CsRbAuP (Amm2), Te substituting for P (6-fold site), 1 in 8 / PET-OMat-S+D3(BJ) (machine-learned potential) / energy of substitution: -0.33 eV